OFR2 predicts that ZrCuGe₂ in No. 129 has a density of electronic states g(E) within roughly 0.2 eV on either side of the Fermi level of 0.413 states/eV per atom.
HSE predicts that rock-salt MgS in Fm-3m has a calculated energy gap of 3.79 eV.
PET-OMat-S (machine-learned potential) gives SnPb₃SSe₃ in No. 25 a polycrystalline shear modulus in the Voigt-Reuss-Hill approximation of 17.79 GPa, an aggregate Young's modulus Y (VRH) of 46.67 GPa, a max. Γ phonon freq. (computed cell) of 178.2 cm⁻¹, a polycrystalline Poisson's ratio ν (Hill average) of 0.312, a longitudinal sound speed in the polycrystalline material of 3.004 km s⁻¹ and a transverse wave speed cT in a polycrystalline solid of 1.571 km s⁻¹.
r2SCAN+SOC predicts that Y₂PtTe in No. 166 has a density of electronic states g(E) within roughly 0.2 eV on either side of the Fermi level of 0.488 states/eV per atom and a Fermi-surface average of vF of 2.835 10⁵ m/s.
r²SCAN gives CoNi₃Al₂ in No. 10 a calculated energy gap of 0.00 eV.
GGA-PBEsol gives Zr₃C₂N in No. 164 a lowest zone-center optical phonon frequency (negative if imaginary) of 143.7 cm⁻¹, an e-ph resistivity at 300 K (I ∥ ab) of 10.27 μΩ-cm, a ρph(300 K) along c of 15.88 μΩ-cm, an electron-phonon coupling strength λ of 0.303 and a 300 K electron mean free path of 13.98 nm.
PET-MAD-S 1.6 (machine-learned potential) gives Ca3Zn2P4 in C2/m a polycrystalline shear modulus in the Voigt-Reuss-Hill approximation of 38.62 GPa, an aggregate Young's modulus Y (VRH) of 95.83 GPa, a polycrystalline Poisson's ratio ν (Hill average) of 0.241, a longitudinal sound speed in the polycrystalline material of 5.767 km s⁻¹, a transverse wave speed cT in a polycrystalline solid of 3.371 km s⁻¹ and a Debye temperature from elastic constants of 407.6 K.
r2SCAN+SOC predicts that PbSi₄C in No. 44 (-2.4% axial strain in the [010] direction) has a density of electronic states g(E) within roughly 0.2 eV on either side of the Fermi level of 0.248 states/eV per atom, a strain-induced change in total energy of 4.856 meV per atom and a uniaxial stress σ (positive in tension) of -3.504 GPa.
r2SCAN+rVV10 predicts that Sr2FeO2F2 in I4/mmm has a net spin moment of 0.54 μB per atom.
GGA-PBEsol gives GeC3 in Imm2 a polycrystalline shear modulus in the Voigt-Reuss-Hill approximation of 233.8 GPa, an aggregate Young's modulus Y (VRH) of 540.5 GPa, a max. Γ phonon freq. (computed cell) of 1083 cm⁻¹, an enthalpy of mixing ΔH_mix with respect to pure P63/mmc germanium and P63/mmc carbon of 635.9 meV per atom, a polycrystalline Poisson's ratio ν (Hill average) of 0.156 and an empirical-model Hv of 35.30 GPa.
SevenNet-0 (machine-learned potential) gives NbTaC in P21/m a bulk modulus of 234 GPa.
PET-OMat-S (machine-learned potential) gives silver aluminum telluride (AgAlTe₂) in No. 115 an E_form of -0.34 eV per atom.
GGA-PBEsol predicts that ilmenite-type manganese metastannate (remark: not the ground state) has a net spin moment of 1.00 μB per atom.
r²SCAN predicts that SrCu₂P in No. 119 has a ρ of 5.175 g/cm³, a mean distance to the closest neighbouring atom of 2.491 angstrom, a length of lattice vector a of 4.158 angstrom, a unit-cell edge length c of 9.121 angstrom and an average of the 2 shortest interatomic distances from the Cu site of 2.293 angstrom.
SevenNet-l3i5 (machine-learned potential) predicts that TiPtO4 in I41md has an average volume per atom of 11.1 A^3/atom.
HSE predicts that SrCa₄CdTe₆ in No. 12 has a ρ of 4.773 g/cm³, a mean distance to the closest neighbouring atom of 3.130 angstrom, a length of lattice vector a of 7.798 angstrom, a lattice parameter b of 13.62 angstrom, a unit-cell edge length c of 7.796 angstrom and a lattice parameter β (conventional cell) of 108.9 degrees.
RS-DDH gives ordered In₀.₅Al₀.₅Sb in No. 31 a calculated lowest direct bandgap of 0.951 eV.
PET-OMat-S (machine-learned potential) gives AuAg₂Sn in No. 119 a bulk modulus of 77 GPa.
HSE predicts that ScAgSeTe in No. 166 has an average volume per atom of 24.8 A^3/atom.
HSE predicts that tantalum digermanide (TaGe₂) in No. 129 (remark: doubtful: it includes the strain energy of another functional's geometry) has an E_form of -0.19 eV per atom.
HSE gives ordered ScAl₀.₅Ga₀.₅ in No. 38 an average volume per atom of 19.9 A^3/atom.
GGA-PBEsol predicts that Nb₂Pd₃ in No. 71 (-1.5% axial strain in the [010] direction) has an average volume per atom of 15.5 A^3/atom.
revTPSS predicts that Zr₂TaN₃ in No. 71 has a density of electronic states g(E) within roughly 0.2 eV on either side of the Fermi level of 0.357 states/eV per atom.
r²SCAN predicts that TaZr₂Mn in No. 71 has a ρ of 9.572 g/cm³, a mean distance to the closest neighbouring atom of 2.684 angstrom, a length of lattice vector a of 3.240 angstrom, a lattice parameter b of 4.744 angstrom, a unit-cell edge length c of 9.442 angstrom and an average of the 14 shortest interatomic distances from the Zr site of 3.079 angstrom.